First-principles data

short-circuited RuO$_{2}$(100)/Pca2_1-Hf$_{0.5}$Zr$_{0.5}$O$_{2}$(001)/RuO$_{2}$(100) heterostructure with each electrode terminated by its O plane, 8 cation planes thick, ordered alloy, rutile RuO2 strained to fit the film, abrupt single-domain model, polarization counted from cubic fluorite, with 1/2 H added for each outermost cation at its top interface, polarized toward the top interface, at the interface that the polarization points toward by r2SCAN+rVV10 (remark: not checked against measurements; an electrode reconstructed; the film reconstructed here) -> areal density of O-H bonds 2.5 per nm², shortest length of O-H bonds 0.98 Å, mean length of O-H bonds 0.99 Å